In-Ga-O in the amorphous phase (In:Ga at. ratio 3:1), In atom (bonded to 6 O at 2.12 to 2.36 Å) (the higher in coupling of 2 such), defect-free, melt-quenched sample 6 by DFT-r2SCAN (remark: such values missed their lab check, which had only other elements; a learned potential made the glass) → indium-115 quadrupolar coupling C_Q -125 MHz, EFG asymmetry parameter η 0.74
amorphous InGaZnO_x (In/Ga/Zn molar ratio 3/1/1), In atom (bonded to 6 O at 2.09 to 2.40 Å), defect-free, melt-quenched sample 6 by HSE06 on r²SCAN geometries (remark: such values missed their lab check, which had only other elements; a learned potential made the glass) → indium-115 quadrupolar coupling C_Q -173 MHz
amorphous In2O3, In atom (bonded to 6 O; to 5 O without the defect; 2.88 Å from the defect) at interstitial H (charge -1; as a hydroxyl; nearest metals In at 2.6 Å, In at 2.7 Å, In at 2.7 Å, In at 2.7 Å and In at 2.9 Å) by DFT-r2SCAN (remark: such values missed their lab check, which had only other elements; a learned potential made the glass; it may ionize in a larger cell; metals trap two of the electrons, and in HSE06 such forms are almost never as stable as charge +1) → indium-115 quadrupolar coupling C_Q -213 MHz, EFG asymmetry parameter η 0.37
amorphous InGaZnO_x (In/Ga/Zn molar ratio 2/3/1), In atom (bonded to 6 O; 3.28 Å from the defect) at an O vacancy (charge 0; the missing O was bonded to 1 In, 1 Ga and 2 Zn; nearest metals Ga at 1.3 Å, Zn at 1.8 Å, Zn at 1.9 Å, In at 2.4 Å and In at 3.3 Å) by LAK on r²SCAN geometries (remark: such values missed their lab check, which had only other elements; a learned potential made the glass) → indium-115 quadrupolar coupling C_Q 85 MHz
amorphous In-Ga-Zn oxide (In:Ga:Zn = 4:1:1), In atom (with a share of the trapped electrons; neighbours O at 2.06, 2.10, 2.15 and 2.35 Å; nearest metal In at 2.97 Å; 1.94 Å from the defect) at an O vacancy (charge 0; the missing O was bonded to 4 In; nearest metals In at 1.6 Å, In at 1.9 Å, In at 2.0 Å, In at 2.7 Å and In at 3.6 Å) by HSE06 on r²SCAN geometries (remark: such values missed their lab check, which had only other elements; a learned potential made the glass) → indium-115 quadrupolar coupling C_Q 138 MHz, EFG asymmetry parameter η 0.44
In-Ga-O in the amorphous phase (In:Ga at. ratio 2:1), In atom (bonded to 6 O; 3.35 Å from the defect) at interstitial H (charge -1; as H on metal; nearest metals In at 1.9 Å, In at 2.0 Å, In at 2.3 Å, Ga at 3.2 Å and In at 3.3 Å) by DFT-r2SCAN (remark: such values missed their lab check, which had only other elements; a learned potential made the glass; usually not the lowest form at this charge) → indium-115 quadrupolar coupling C_Q -217 MHz, EFG asymmetry parameter η 0.89
In-Zn-O in the amorphous phase (In:Zn at. ratio 5:1), In atom (bonded to 5 O at 2.09 to 2.22 Å), defect-free, melt-quenched sample 3 by HSE06 on r²SCAN geometries (remark: such values missed their lab check, which had only other elements; a learned potential made the glass) → indium-115 quadrupolar coupling C_Q 264 MHz
amorphous In-Ga oxide (In:Ga = 1:1), In atom (bonded to 5 O; to 6 O without the defect; 3.99 Å from the defect) at interstitial H (charge -1; as a hydroxyl; nearest metals Ga at 2.6 Å, In at 2.6 Å, In at 2.6 Å, Ga at 3.1 Å and In at 3.2 Å) by LAK on r²SCAN geometries (remark: such values missed their lab check, which had only other elements; a learned potential made the glass; it may ionize in a larger cell; metals trap two of the electrons, and in HSE06 such forms are almost never as stable as charge +1; includes a lasting rearrangement of the glass) → indium-115 quadrupolar coupling C_Q 288 MHz
amorphous In-Ga-Zn oxide (In:Ga:Zn = 3:1:2), In atom (neighbours O at 2.10, 2.20, 2.23, 2.24 and 2.25 Å; H at 1.96 Å; nearest metal Zn at 3.08 Å; 1.96 Å from the defect) at an O vacancy with one H 4.4 Å away (charge -1; as H on metal; the missing O was bonded to 3 In; the metals nearest to the vacant site are In at 1.5 Å, In at 2.2 Å, Ga at 2.5 Å, In at 2.7 Å and In at 3.5 Å) by LAK on r²SCAN geometries (remark: such values missed their lab check, which had only other elements; a learned potential made the glass; it may ionize in a larger cell; metals trap two of the electrons, and in HSE06 such forms are almost never as stable as charge +1; includes a lasting rearrangement of the glass) → indium-115 quadrupolar coupling C_Q -154 MHz, EFG asymmetry parameter η 0.41
In-Zn-O in the amorphous phase (In:Zn at. ratio 2:1), In atom (bonded to 6 O at 2.10 to 2.40 Å), defect-free, melt-quenched sample 5 by DFT-r2SCAN (remark: such values missed their lab check, which had only other elements; a learned potential made the glass) → indium-115 quadrupolar coupling C_Q 116 MHz, EFG asymmetry parameter η 0.66
amorphous InGaZnO_x (In/Ga/Zn molar ratio 3/2/1), In atom (bonded to 5 O at 2.00 to 2.24 Å), defect-free, melt-quenched sample 6 by HSE06 on r²SCAN geometries (remark: such values missed their lab check, which had only other elements; a learned potential made the glass) → indium-115 quadrupolar coupling C_Q -369 MHz
amorphous InGaZnO_x (In/Ga/Zn molar ratio 10/1/1), In atom (bonded to 5 O at 2.08 to 2.21 Å), defect-free, melt-quenched sample 7 by DFT-r2SCAN (remark: such values missed their lab check, which had only other elements; a learned potential made the glass) → indium-115 quadrupolar coupling C_Q -184 MHz, EFG asymmetry parameter η 0.66
In-Zn-O in the amorphous phase (In:Zn at. ratio 1:1), In atom (bonded to 6 O; 3.91 Å from the defect) at interstitial H (charge +1; as a hydroxyl; nearest metals Zn at 2.2 Å, In at 2.6 Å, In at 2.7 Å, In at 2.7 Å and In at 2.9 Å) by LAK on r²SCAN geometries (remark: such values missed their lab check, which had only other elements; a learned potential made the glass) → indium-115 quadrupolar coupling C_Q 274 MHz
In-Zn-O in the amorphous phase (In:Zn at. ratio 1:2), In atom (bonded to 5 O; to 6 O without the defect; 2.51 Å from the defect) at an O vacancy holding one H (charge +1; as H on metal; the missing O was bonded to 3 In and 2 Zn; nearest metals Zn at 1.9 Å, In at 2.1 Å, In at 2.5 Å, In at 2.7 Å and Zn at 2.7 Å) by HSE06 on r²SCAN geometries (remark: such values missed their lab check, which had only other elements; a learned potential made the glass) → indium-115 quadrupolar coupling C_Q -227 MHz
amorphous In-Ga-Zn oxide (In:Ga:Zn = 2:1:3), In atom (bonded to 5 O at 2.05 to 2.26 Å), defect-free, quenched sample 6 by DFT-r2SCAN (remark: such values missed their lab check, which had only other elements; a learned potential made the glass) → indium-115 quadrupolar coupling C_Q -370 MHz, EFG asymmetry parameter η 0.29
amorphous InGaZnO_x (In/Ga/Zn molar ratio 1/3/6), In atom (bonded to 4 O at 2.02 to 2.09 Å), defect-free, melt-quenched sample 7 by DFT-r2SCAN (remark: such values missed their lab check, which had only other elements; a learned potential made the glass) → indium-115 quadrupolar coupling C_Q -132 MHz, EFG asymmetry parameter η 0.62
In-Ga-O in the amorphous phase (In:Ga at. ratio 1:2), In atom (bonded to 5 O; to 6 O without the defect; 3.54 Å from the defect) at an O vacancy (charge 0; the missing O was bonded to 2 Ga; nearest metals Ga at 1.6 Å, Ga at 1.7 Å, Ga at 2.6 Å, In at 3.3 Å and In at 3.5 Å) by HSE06 on r²SCAN geometries (remark: such values missed their lab check, which had only other elements; a learned potential made the glass) → indium-115 quadrupolar coupling C_Q 300 MHz
amorphous In-Ga-Zn oxide (In:Ga:Zn = 5:1:3), In atom (bonded to 5 O; 2.81 Å from the defect) at interstitial H (charge -1; as a hydroxyl; nearest metals Zn at 2.5 Å, Zn at 2.8 Å, In at 2.8 Å, In at 2.8 Å and Zn at 2.8 Å) by DFT-r2SCAN (remark: such values missed their lab check, which had only other elements; a learned potential made the glass; it may ionize in a larger cell; metals trap two of the electrons, and in HSE06 such forms are almost never as stable as charge +1; includes a lasting rearrangement of the glass) → indium-115 quadrupolar coupling C_Q -254 MHz, EFG asymmetry parameter η 0.88
low-density amorphous InGaZnO4 (5.53 g/cm³), In atom (bonded to 5 O; to 6 O without the defect; 2.65 Å from the defect) at an O vacancy with one H 2.7 Å away (charge -1; as H on metal; the missing O was bonded to 1 Ga and 2 Zn; the metals nearest to the vacant site are Ga at 1.4 Å, Zn at 1.8 Å, Ga at 2.9 Å, Zn at 3.4 Å and Ga at 3.7 Å) by LAK on r²SCAN geometries (remark: such values missed their lab check, which had only other elements; a learned potential made the glass; metals trap two of the electrons, and in HSE06 such forms are almost never as stable as charge +1) → indium-115 quadrupolar coupling C_Q -299 MHz